Task: estimate the PET-OMAD-S (machine-learned potential) result for Al3CuPtTi (space group #25).
Answer: B0 112 GPa

Task: estimate the DFT (PBEsol) result for Al3CuSc3Si2 (space group #189).
Answer: B0 107 GPa

Q: What does DFT (PBEsol) give for Ag2Au4Ca (space group #139)?
A: The B0 is 112 GPa.

Task: estimate the PET-OMAD-S (machine-learned potential) result for Al2C4Mo5Ti (space group #156).
Answer: B0 199 GPa

Task: estimate the PET-MAD-S 1.6 (machine-learned potential) result for PdPtSn6Sr2 (space group #38).
Answer: B0 62 GPa

Q: What does PET-MAD-S 1.6 (machine-learned potential) give for O6Ta3W (space group #146)?
A: The B0 is 234 GPa.

Q: What does WC give for KN3 (space group #166)?
A: The B0 is 18 GPa.
Experimentally, KN3 (I4/mcm) has a bulk modulus of 18.6 GPa.

Q: What does SevenNet-0 (machine-learned potential) give for ordered Zn0.75Hg0.25S0.5Se0.5 (space group #160)?
A: The B0 is 56 GPa.